DFT results

| Crystal | System | Functional | Highest Hirshfeld spin population on one methyl ligand | Hirshfeld spin population on the trimethylphosphine ligand |
|---|---|---|---|---|
| gaseous PtMe2(PMe3)⁺ | doublet, cation of: dimethyl(trimethylphosphine)platinum | ωB97X-D3(BJ) | 0.27 | 0.21 |